Computed values

Formula; Space group; Method; Elastic constant (C11) [GPa]; Elastic constant (C12) [GPa]; Elastic constant (C13) [GPa]; Elastic constant (C22) [GPa]; Elastic constant (C23) [GPa]; Elastic constant (C33) [GPa]
Pb3Fe2F12; P-1; r2SCAN+U; 82.5; 18.5; 27.7; 76.8; 24.7; 80.8